First-principles data

TM gives hexagonal InPdY [P6̄2m, #189] an E_form of -0.83 eV/atom.

hybrid DFT (HSE06) predicts that tetragonal CuFr₂Cl₅ [P4/mmm, #123] has an E_form of -1.22 eV/atom.

DFT (r2SCAN) predicts that tetragonal Th₄N₄Br₃Cl [I4mm, #107] has an E_form of -2.33 eV/atom.

DFT (r2SCAN) gives monoclinic PbSiGe₂ [C2/m, #12] an E_form of 0.18 eV/atom.

DFT-PBEsol predicts that rhombohedral PbCaSSe [R3m, #160] has an E_form of -1.31 eV/atom.

Experimentally, SnS2 (P-3m1) has a formation enthalpy of -153.6 kJ/mol (298 K). SCAN predicts that cubic SnS₂ [Fd3̄m, #227] (remark: doubtful: it includes the strain energy of another functional's geometry) has an E_form of -0.48 eV/atom.

AM05 gives hexagonal InCu₃Pd₂ [P6̄2m, #189] an E_form of -0.15 eV/atom.

SCAN+rVV10 predicts that ZrTiZn4 [F-43m] (remark: doubtful: it includes the strain energy of another functional's geometry) has an E_form of -0.38 eV/atom.

BLYP predicts that tetragonal TaLuO₄ [I4₁/a, #88] has an E_form of -3.43 eV/atom.

DFT-PBEsol predicts that CsRbLi2BrCl3 [Cm] has an E_form of -1.90 eV/atom.

DFT (LDA) predicts that tetragonal CuNiIr [I4mm, #107] has an E_form of 0.11 eV/atom.

DFT (r2SCAN) predicts that orthorhombic Al₂PSbO₈ [Cmmm, #65] has an E_form of -2.40 eV/atom.

DFT (LDA) gives orthorhombic YTeO [Cmce, #64] (remark: doubtful: it includes the strain energy of another functional's geometry) an E_form of -2.49 eV/atom.

r2SCAN+SOC gives rhombohedral HfGeS₂ [R3̄m, #166] an E_form of -1.01 eV/atom.

DFT-PBEsol gives tetragonal Ga₃Co₄Ge [P4/mmm, #123] an E_form of -0.28 eV/atom.

DFT-PBEsol gives cubic GaCuY₂ [Fm3̄m, #225] an E_form of -0.43 eV/atom.